DFT results

When Nb2Si (I4/mcm) is calculated with LDA, the density of states within about 0.2 eV of the Fermi level is 0.697 states/eV per atom.
We ran AM05 on Ni₅Al (#65) and found that its density of states within about 0.2 eV of the Fermi level is 1.193 states/eV per atom, its spin polarisation near the Fermi level is -41.85 % and its largest spin moment on one atom is 0.273 μB.
When Pt₂PdSi (#69) (in the Pt₂PdAl lattice) is calculated with vdW-DF3-opt1, the density of states within about 0.2 eV of the Fermi level is 0.252 states/eV per atom.
When CaRhSi5 (P4/mmm) is calculated with PBEsol, the density of states within about 0.2 eV of the Fermi level is 0.328 states/eV per atom.
We ran LDA (VWN) on CrFe₂Ni (#123) (P = 2.5 GPa) (remark: doubtful: the run may have ended in a false, metastable or unconverged electronic or spin state) and found that its density of states within about 0.2 eV of the Fermi level is 1.507 states/eV per atom, its mean Fermi velocity is 2.002 10⁵ m/s and its largest spin moment on one atom is 0.000 μB.
We ran LAK on Rh₆Al₂B (#225) and found that its density of states within about 0.2 eV of the Fermi level is 0.666 states/eV per atom.
When ordered WSi₀.₅Ge₀.₅ (#65) is calculated with PBEsol, the density of states within about 0.2 eV of the Fermi level is 0.666 states/eV per atom and the mean Fermi velocity is 6.613 10⁵ m/s.
We ran HSEsol on Ti₂CuPd₅ (#139) ((001) biaxial strain, ε = -2.4%) and found that its density of states within about 0.2 eV of the Fermi level is 0.273 states/eV per atom, its spin polarisation near the Fermi level is 80.15 %, its largest spin moment on one atom is 0.597 μB, its energy relative to the unstrained cell is 13.47 meV/atom and its mean in-plane stress, positive in tension is -6.829 GPa.